Q: What does rVV10 give for TaSn₂ (I4/mcm, no. 140)?
A: The D(E) averaged from about 0.2 eV below to about 0.2 eV above EF is 0.592 states/eV per atom.

Task: estimate the DFT-PBEsol result for Fe₆IrAl (C2/m, no. 12).
Answer: D(E) averaged from about 0.4 eV below to about 0.4 eV above EF 0.860 states/eV per atom, spin polarisation near the Fermi level -13.94 % and max. atomic spin moment ms 2.455 μB